Simulation summary

r2SCAN meta-GGA run on rhombohedral Al2PAs (R-3m), (11-20) surface plane, t_film = 9.1 Å finished: D(E) averaged from about 0.2 eV below to about 0.2 eV above E_F = 0.279 states/eV per atom
DFT (PBE) run on hexagonal CoCu (P-6m2) finished: D(E) averaged from about 0.2 eV below to about 0.2 eV above E_F = 0.971 states/eV per atom, mean magnitude of the group velocity on the Fermi surface = 3.259 10⁵ m/s, spin polarisation near the Fermi level = -65.35 %, G_VRH = 65.90 GPa, Young's modulus E in the Hill approximation = 174.8 GPa, c11 = 290.9 GPa
r2SCAN meta-GGA run on 3R-TaS2 (R3m), free-standing 2D crystal, 2 monolayers finished: D(E) averaged from about 0.2 eV below to about 0.2 eV above E_F = 0.716 states/eV per atom
WC run on CsCl-type IrAl (remark: doubtful) finished: D(E) averaged from about 0.2 eV below to about 0.2 eV above E_F = 0.251 states/eV per atom
vdW-DF-C09 run on LiFeAs (P4/nmm) finished: D(E) averaged from about 0.2 eV below to about 0.2 eV above E_F = 0.597 states/eV per atom, spin polarisation near the Fermi level = -41.61 %, largest on-site spin moment = 0.331 μ_B
rev-vdW-DF2 run on Nb2MoCN2 (P-6m2), (11-20) surface, 4.4 Å film finished: D(E) averaged from about 0.2 eV below to about 0.2 eV above E_F = 0.786 states/eV per atom
DFT-LDA run on CuFeI4 (P2/m), sheet, 1 layer finished: D(E) averaged from about 0.2 eV below to about 0.2 eV above E_F = 1.071 states/eV per atom, spin polarisation near the Fermi level = -37.36 %, largest on-site spin moment = 3.408 μ_B
DFT (PBEsol) run on tetragonal PdNiGe (P4/nmm), (001) surface plane, t_film = 18.9 Å finished: D(E) averaged from about 0.2 eV below to about 0.2 eV above E_F = 0.183 states/eV per atom
DFT (PBEsol) run on orthorhombic MoSi2C3 (Imm2), (010) surface plane, t_film = 14.4 Å finished: D(E) averaged from about 0.2 eV below to about 0.2 eV above E_F = 0.389 states/eV per atom
DFT (PBEsol) run on Cu3Sn (P63/mmc), (0001) surface, 8.5 Å film finished: D(E) averaged from about 0.2 eV below to about 0.2 eV above E_F = 0.282 states/eV per atom
DFT (PBEsol) run on cubic CoCuAl (F-43m), (110) surface plane, t_film = 7.7 Å finished: D(E) averaged from about 0.2 eV below to about 0.2 eV above E_F = 0.831 states/eV per atom, spin polarisation near the Fermi level = -66.95 %, largest on-site spin moment = 1.662 μ_B
DFT (PBE) run on Ta2NbC3 (P-3m1), (10-10) surface, 11.0 Å film finished: D(E) averaged from about 0.2 eV below to about 0.2 eV above E_F = 0.415 states/eV per atom
r2SCAN meta-GGA run on RuNiSi (P-62m), (10-10) surface, 11.5 Å film finished: D(E) averaged from about 0.2 eV below to about 0.2 eV above E_F = 0.931 states/eV per atom
DFT (PBEsol) run on rhombohedral Nb2CN (R-3m), (11-20) surface plane, t_film = 6.3 Å finished: D(E) averaged from about 0.2 eV below to about 0.2 eV above E_F = 0.561 states/eV per atom
DFT-LDA run on rhombohedral AlNbN2 (R-3m), (11-20) surface plane, t_film = 5.7 Å finished: D(E) averaged from about 0.2 eV below to about 0.2 eV above E_F = 0.460 states/eV per atom
DFT (PBE) run on rhombohedral AgCuAl2 (R3m) finished: D(E) averaged from about 0.2 eV below to about 0.2 eV above E_F = 0.296 states/eV per atom, G_VRH = 38.68 GPa, Young's modulus E in the Hill approximation = 102.3 GPa, c11 = 137.0 GPa, c12 = 73.19 GPa, c13 = 65.72 GPa
DFT-LDA run on fluorite-type LaH2 (Fm-3m), (110) surface plane, t_film = 4.0 Å finished: D(E) averaged from about 0.2 eV below to about 0.2 eV above E_F = 0.434 states/eV per atom
PBE+D3(BJ) run on NbSe2 (P63/mmc), sheet, 2 layers finished: D(E) averaged from about 0.2 eV below to about 0.2 eV above E_F = 0.745 states/eV per atom
DFT (PBE) run on rhombohedral InAlAsSb (R3m) (remark: doubtful) finished: D(E) averaged from about 0.2 eV below to about 0.2 eV above E_F = 0.035 states/eV per atom
DFT (PBE) run on rutile VO2 (P4_2/mnm) finished: D(E) averaged from about 0.2 eV below to about 0.2 eV above E_F = 0.513 states/eV per atom, spin polarisation near the Fermi level = 96.55 %, largest on-site spin moment = 0.839 μ_B
optB88-vdW run on tetragonal IrRhAl2 (P4/mmm), (110) surface plane, t_film = 4.2 Å finished: D(E) averaged from about 0.2 eV below to about 0.2 eV above E_F = 0.651 states/eV per atom
DFT (PBE) run on trigonal HfNb2Zr3C3N3 (P31m), (10-10) surface plane, t_film = 4.8 Å finished: D(E) averaged from about 0.2 eV below to about 0.2 eV above E_F = 0.567 states/eV per atom
DFT-LDA run on rhombohedral Ge2SiC (R3m) finished: D(E) averaged from about 0.2 eV below to about 0.2 eV above E_F = 0.143 states/eV per atom, mean magnitude of the group velocity on the Fermi surface = 4.461 10⁵ m/s
PBE+D3(BJ) run on orthorhombic CuSn3O4 (Pmm2), free-standing 2D crystal, 2 monolayers finished: D(E) averaged from about 0.2 eV below to about 0.2 eV above E_F = 0.217 states/eV per atom
DFT (PBE) run on CoAg, (11-20)-cut slab, approx. thickness 8 Å, Pd instead of the outermost Ag finished: D(E) averaged from about 0.2 eV below to about 0.2 eV above E_F = 1.075 states/eV per atom, spin polarisation near the Fermi level = -76.99 %, largest on-site spin moment = 1.926 μ_B
DFT (PBEsol) run on CrPtTe4 (P-3m1) finished: D(E) averaged from about 0.2 eV below to about 0.2 eV above E_F = 0.303 states/eV per atom, spin polarisation near the Fermi level = 18.71 %, largest on-site spin moment = 2.713 μ_B
r2SCAN meta-GGA run on orthorhombic TiVSi4 (Amm2), (010) surface plane, t_film = 3.5 Å finished: D(E) averaged from about 0.2 eV below to about 0.2 eV above E_F = 0.710 states/eV per atom
DFT (PBEsol) run on monoclinic CoNiGeSi (P2_1) finished: D(E) averaged from about 0.2 eV below to about 0.2 eV above E_F = 0.443 states/eV per atom
DFT (PBE) run on MoGe2, (001)-cut slab, approx. thickness 8 Å, As instead of the outermost Ge (remark: doubtful) finished: D(E) averaged from about 0.2 eV below to about 0.2 eV above E_F = 0.703 states/eV per atom
AM05 run on omega-Zr, (0001) surface plane, t_film = 14.5 Å finished: D(E) averaged from about 0.2 eV below to about 0.2 eV above E_F = 1.210 states/eV per atom
DFT (PBE) run on δ-WN finished: D(E) averaged from about 0.2 eV below to about 0.2 eV above E_F = 0.497 states/eV per atom, mean magnitude of the group velocity on the Fermi surface = 7.280 10⁵ m/s
RPBE run on orthorhombic TiSi (Cmmm), (100) surface plane, t_film = 7.3 Å (remark: doubtful: the k-mesh, or the interpolation on it, may be too coarse) finished: D(E) averaged from about 0.2 eV below to about 0.2 eV above E_F = 0.729 states/eV per atom